When V2WGe6 (C222) is calculated with HSE, the density of states within about 0.4 eV of the Fermi energy is 0.308 states/eV per atom. When ZrCoHg (No. 189) is calculated with WC, the density of states within about 0.4 eV of the Fermi energy is 0.983 states/eV per atom and the spin polarization near the Fermi level is -3.60 %. We ran HSE on a silicon-on-gallium substitution (site 1 of 5) in SrZn3Ga9 (No. 12) (doped with 5.56% silicon) and found that its density of states within about 0.4 eV of the Fermi energy is 0.301 states/eV per atom. When a scandium-on-vanadium substitution (site 1 of 3) in pentavanadium octasulfide (No. 12) (substituted fraction x = 1/10) is calculated with GGA-PBEsol, the density of states within about 0.4 eV of the Fermi energy is 0.632 states/eV per atom, the spin polarization near the Fermi level is 10.62 %, the total spin moment ms of the cell is 1.387 Bohr magnetons and the maximum site-projected spin moment is 1.431 Bohr magnetons. We ran GGA-PBEsol on a neutral vacant aluminum site (next to 3 N and 1 P) in In2Al2N3P (No. 6) (32-atom host supercell) and found that its density of states within about 0.4 eV of the Fermi energy is 0.203 states/eV per atom. When a neutral iridium-on-aluminum antisite in V6IrAl (No. 200) (32-atom host supercell) is calculated with rev-vdW-DF2, the density of states within about 0.4 eV of the Fermi energy is 0.959 states/eV per atom. When a sodium-on-calcium substitution in Ca2Mg3Ir (No. 194) (substituted fraction x = 1/12) is calculated with SG4, the density of states within about 0.4 eV of the Fermi energy is 0.567 states/eV per atom. When a lead-on-tin substitution in V3Sn (No. 123) (substituted fraction x = 1/8) is calculated with r²SCAN, the density of states within about 0.4 eV of the Fermi energy is 0.871 states/eV per atom.